Simulation summary

| formula | space group | experimental value | functional | result |
|---|---|---|---|---|
| LiGdF4 | I41/a | - | r2SCANh | spin moment of gadolinium 6.88 μ_B |
| Gd₄GaSbS₉ | Aea2 | - | B3LYP | spin moment of gadolinium 6.98 μ_B |
| C15 GdFe₂ | - | - | HSEsol | spin moment of gadolinium 7.74 μ_B; spin moment of iron 2.90 μ_B |
| GdPt intermetallic | Pnma | - | r2SCAN | spin moment of gadolinium 7.07 μ_B |
| GdIn₃ intermetallic | Pm3̄m | - | r2SCAN0 | spin moment of gadolinium 7.23 μ_B |
| gadolinium cuprate | I4/mmm | - | HSEsol | spin moment of gadolinium 6.85 μ_B; spin moment of copper 0.64 μ_B |
| orthorhombic gadolinium scandate | - | - | rev-vdW-DF2 | spin moment of gadolinium 6.79 μ_B |
| cubic Laves phase GdPt₂ | - | - | r2SCANh | spin moment of gadolinium 7.13 μ_B |
| hcp Gd | P63/mmc | ordered moment 6.44 μB (single crystal, for Gd, local 4f moment by spin density integration, below saturation at unstated measurement temperature, excludes conduction electron polarization, polarized neutron diffraction) | r2SCAN | spin moment of gadolinium 7.59 μ_B |
| GdPd₃ intermetallic | Pm3̄m | - | B3LYP | spin moment of gadolinium 7.02 μ_B |
| CsGdZnTe3 | Cmcm | - | PBE | spin moment of gadolinium 6.89 μ_B |
| B2 GdRh | - | - | r2SCAN+D3 | spin moment of gadolinium 7.08 μ_B; spin moment of rhodium 0.33 μ_B |
| GGG (gadolinium gallium garnet) | - | - | revPBE | spin moment of gadolinium 6.84 μ_B |
| gadolinium aluminate perovskite | - | ordered moment 6.1 μB (for Gd, below 0.83 of the Néel temperature, neutron diffraction) | vdW-DF3-opt2 | spin moment of gadolinium 6.80 μ_B |
| gadolinium scandium sulfide GdScS₃ | Pnma | - | HSE06+D3 | spin moment of gadolinium 6.98 μ_B |
| gadolinium silicide Gd₅Si₃ | P6₃/mcm | - | HSE06+D3 | spin moment of gadolinium 7.30 μ_B |